First-principles data

optB88-vdW run on RbCdSb [P4/nmm], biaxially strained by +2.4% in the (001) plane finished: avg. in-plane stress (+ = tension) = 0.939 GPa
DFT-PBE run on SnWO5 [Pmn21], -3% biaxial strain in the (001) plane finished: avg. in-plane stress (+ = tension) = -8.412 GPa
DFT-PBE run on BaCaLuAsO6 [P42/mmc], -1% biaxial strain in the (001) plane finished: avg. in-plane stress (+ = tension) = -3.345 GPa
DFT-PBEsol run on AgIn4AuSn4 [C2], +2.4% biaxial strain in the (010) plane finished: avg. in-plane stress (+ = tension) = 0.183 GPa
DFT-PBEsol run on AuAgSn8 [C222], +1.5% biaxial strain in the (001) plane, other dimensions held finished: avg. in-plane stress (+ = tension) = 1.868 GPa
WC run on KCdSb [P4/nmm], biaxially strained by +3% in the (001) plane finished: avg. in-plane stress (+ = tension) = 1.354 GPa
DFT-PBEsol run on Hf3Sn3N8 [R-3m], under biaxial strain of +2% in the (11-20) plane, other dimensions fixed finished: avg. in-plane stress (+ = tension) = 8.585 GPa
DFT-PBEsol run on HfO2 [P42/nmc], -2.4% biaxial strain in the (001) plane finished: avg. in-plane stress (+ = tension) = -15.78 GPa
rev-vdW-DF2 run on Nb3MoSe8 [Pmm2], biaxially strained by -1.5% in the (010) plane finished: avg. in-plane stress (+ = tension) = -2.508 GPa
DFT-PBE run on thallium monotelluride (TlTe) [I4/mcm], biaxially strained by +2% in the (100) plane finished: avg. in-plane stress (+ = tension) = 0.862 GPa
DFT-PBEsol run on Pb2HfTiO6 [Fm-3m], -2.25% biaxial strain in the (001) plane finished: avg. in-plane stress (+ = tension) = -9.371 GPa
DFT-PBEsol run on orthorhombic copper germanium selenide, biaxially strained by +1% in the (001) plane (remark: doubtful) finished: avg. in-plane stress (+ = tension) = 0.672 GPa
DFT-PBE run on RbCuAlN2 [P-4m2], biaxially strained by -0.5% in the (001) plane (remark: doubtful) finished: avg. in-plane stress (+ = tension) = -0.855 GPa
DFT (LDA) run on Hg2Zn3SeTe4 [Imm2], -3% biaxial strain in the (001) plane finished: avg. in-plane stress (+ = tension) = -1.901 GPa
DFT-PBE run on Sr2HfRuO6 [P4/mcc], -1.2% biaxial strain in the (001) plane finished: avg. in-plane stress (+ = tension) = -3.906 GPa
rev-vdW-DF2 run on MoSeTe [P-6m2], +2% biaxial strain in the (0001) plane finished: avg. in-plane stress (+ = tension) = 3.280 GPa